With DFT (r2SCAN), we obtain for the neutral Ta vacancy in tetragonal TaN in I4₁md (36-atom cell) a mean outward shift of the defect site's first shell of neighbours of 0.100 Å and a largest shift of a host atom of 0.109 Å.